crystal & system & method & remark & result \\
\hline
amorphous In-Ga-Zn-O (In:Ga:Zn = 2:3:1) & Zn atom (bonded to 4 O; 3.39 Å from the defect) at interstitial H (charge -1; as H on metal; nearest metals Ga at 1.6 Å, In at 1.9 Å, Ga at 2.9 Å, In at 3.3 Å and Ga at 3.4 Å) & LAK on r2SCAN geometries & such values missed their lab check; a learned potential made the glass; usually not the lowest form at this charge; includes a lasting rearrangement of the glass & ⁶⁷Zn quadrupolar coupling constant C_Q 10.1 MHz \\
amorphous In-Ga-Zn-O (In:Ga:Zn = 1:3:2) & Zn atom (neighbours O at 1.96, 2.07 and 2.23 Å; H at 1.56 Å; nearest metal Zn at 2.79 Å; 1.56 Å from the defect) at interstitial H (charge -1; as H on metal; nearest metals Zn at 1.6 Å, Ga at 1.9 Å, Ga at 2.7 Å, Zn at 2.7 Å and Zn at 3.6 Å) & LAK on r2SCAN geometries & such values missed their lab check; a learned potential made the glass; usually not the lowest form at this charge & ⁶⁷Zn quadrupolar coupling constant C_Q -36.7 MHz; asymmetry parameter η of the electric field gradient tensor 0.72 \\
amorphous Ga-Zn mixed oxide with a molar Ga-to-Zn ratio of 1:5 & Zn atom (bonded to 4 O; 3.45 Å from the defect) at interstitial H (charge +1; as a hydroxyl; nearest metals Zn at 2.4 Å, Zn at 2.5 Å, Zn at 2.6 Å, Zn at 2.8 Å and Zn at 2.8 Å) & HSE06 on r2SCAN geometries & such values missed their lab check; a learned potential made the glass & ⁶⁷Zn quadrupolar coupling constant C_Q 36.3 MHz \\
amorphous In-Ga-Zn-O (In:Ga:Zn = 1:3:6) & Zn atom (bonded to 4 O and 1 H; to 4 O without the defect; 1.83 Å from the defect) at interstitial H (charge -1; as H on metal; nearest metals Zn at 1.6 Å, Zn at 1.8 Å, Ga at 2.5 Å, Zn at 3.1 Å and Zn at 3.3 Å) & LAK on r2SCAN geometries & such values missed their lab check; a learned potential made the glass; usually not the lowest form at this charge; the sign means little, as η is near 1 & ⁶⁷Zn quadrupolar coupling constant C_Q -11.2 MHz \\
amorphous In-Zn oxide (In:Zn = 1:1) & Zn atom (bonded to 4 O; 2.89 Å from the defect) at an O vacancy (charge 0; the missing O was bonded to 1 In and 3 Zn; nearest metals In at 1.5 Å, Zn at 1.9 Å, Zn at 2.2 Å, Zn at 2.9 Å and Zn at 3.3 Å) & r²SCAN & such values missed their lab check; a learned potential made the glass & ⁶⁷Zn quadrupolar coupling constant C_Q 47.9 MHz; asymmetry parameter η of the electric field gradient tensor 0.13 \\
amorphous Ga-Zn oxide (Ga:Zn = 1:2) & Zn atom (bonded to 3 O; to 4 O without the defect; 3.83 Å from the defect) at an O vacancy (charge 0; the missing O was bonded to 1 Ga and 3 Zn; nearest metals Zn at 1.4 Å, Zn at 1.8 Å, Zn at 1.8 Å, Ga at 3.2 Å and Zn at 3.2 Å) & HSE06 on r2SCAN geometries & such values missed their lab check; a learned potential made the glass; includes a lasting rearrangement of the glass; the sign means little, as η is near 1 & ⁶⁷Zn quadrupolar coupling constant C_Q -49.7 MHz \\
amorphous Ga-Zn mixed oxide with a molar Ga-to-Zn ratio of 2:1 & Zn atom (bonded to 4 O at 1.93 to 2.05 Å), defect-free, melt-quenched sample 4 & LAK on r2SCAN geometries & such values missed their lab check; a learned potential made the glass & ⁶⁷Zn quadrupolar coupling constant C_Q 17.5 MHz \\
amorphous In-Ga-Zn-O (In:Ga:Zn = 4:1:1) & Zn atom (bonded to 4 O at 1.95 to 2.14 Å), defect-free, melt-quenched sample 6 & r2SCAN with semicore states & such values missed their lab check; a learned potential made the glass & ⁶⁷Zn quadrupolar coupling constant C_Q 22.7 MHz \\
a-InGaZnO$_4$ model prepared by cooling at 3 K/ps & Zn atom (bonded to 4 O; to 5 O without the defect; 3.83 Å from the defect) at an O vacancy holding two H (charge +2; as one H on metal and a hydroxyl; the missing O was bonded to 2 In and 2 Zn; nearest metals In at 2.1 Å, In at 2.1 Å, Zn at 2.2 Å, Zn at 2.5 Å and Ga at 3.4 Å) & LAK on r2SCAN geometries & such values missed their lab check; a learned potential made the glass & ⁶⁷Zn quadrupolar coupling constant C_Q 33.4 MHz \\
amorphous Ga-Zn mixed oxide with a molar Ga-to-Zn ratio of 1:1 & Zn atom (bonded to 4 O at 1.92 to 1.99 Å), defect-free, melt-quenched sample 5 & LAK on r2SCAN geometries & such values missed their lab check; a learned potential made the glass & ⁶⁷Zn quadrupolar coupling constant C_Q 20.5 MHz \\
amorphous In-Zn mixed oxide with a molar In-to-Zn ratio of 1:2 & Zn atom (with a share of the trapped electrons; neighbours O at 1.96, 2.02 and 2.06 Å; nearest metal Zn at 2.46 Å; 1.78 Å from the defect) at an O vacancy holding one H (charge -1; as H on metal; the missing O was bonded to 5 Zn; nearest metals Zn at 1.8 Å, Zn at 1.9 Å, Zn at 2.1 Å, Zn at 2.2 Å and Zn at 2.3 Å) & HSE06 on r2SCAN geometries & such values missed their lab check; a learned potential made the glass; it may ionize in a larger cell; metals trap two of the electrons, and in HSE06 such forms are almost never as stable as charge +1 & ⁶⁷Zn quadrupolar coupling constant C_Q -15.5 MHz; asymmetry parameter η of the electric field gradient tensor 0.28 \\
amorphous In-Ga-Zn-O (In:Ga:Zn = 1:1:2) & Zn atom (bonded to 4 O; 2.09 Å from the defect) at an O vacancy (charge 0; the missing O was bonded to 1 Ga and 2 Zn; nearest metals Zn at 1.6 Å, Ga at 1.6 Å, Zn at 2.1 Å, Zn at 3.3 Å and Ga at 3.3 Å) & r²SCAN & such values missed their lab check; a learned potential made the glass; includes a lasting rearrangement of the glass & ⁶⁷Zn quadrupolar coupling constant C_Q 25.9 MHz; asymmetry parameter η of the electric field gradient tensor 0.39 \\